DFT results

Q: What does PET-MAD-S 1.6+D3(BJ) (machine-learned potential) give for a free-standing 2D crystal of t-BaSnF4 (1 layer)?
A: The E_f is -3.37 eV per atom.

Q: What does PW91 give for the (100) KCoMnAs2 surface [I-4m2] (3.8 Å film) (remark: doubtful: it includes the strain energy of another functional's geometry)?
A: The specific surface energy is 0.88 J m⁻².

Task: estimate the PBEsol result for an Al substitutional on Mo in MoSiC2 [P-4m2] (1 in 8).
Answer: lattice parameter a 3.117 Å, unit-cell parameter c 4.763 Å, average distance from the dopant site to its 4 nearest neighbors 2.028 Å and relative change in mean atomic volume -0.431 %

Q: What does PBE give for the (010) Ti2SO surface [Imm2] (9.2 Å film) (remark: doubtful: it includes the strain energy of another functional's geometry)?
A: The specific surface energy is 1.69 J m⁻².

Task: estimate the PBEsol result for TiNbO4 [Cmmm].
Answer: lattice parameter a 6.621 Å, unit-cell parameter b 6.757 Å, unit-cell parameter c 2.955 Å, ρ_calc 5.145 g/cc, mean nearest-neighbour distance 1.982 Å and average distance from Nb to its 6 nearest neighbors 2.021 Å

Q: What does PBE give for the (0001) NaMo3S3 surface [P63/m] (4.4 Å film)?
A: The electron affinity χ is 4.04 eV.

Q: What does PBEsol give for the (10-10) ScGaN2 surface [R-3m] (5.4 Å film) (remark: doubtful: the cells may differ in a second way, such as a distortion that only some of them made, so their differences needn't come from the stated change)?
A: The ionization energy is 3.68 eV.

Task: estimate the PBE result for Ir2AlSi2 [P-3m1].
Answer: DOS within ~0.2 eV of EF 0.207 states/eV per atom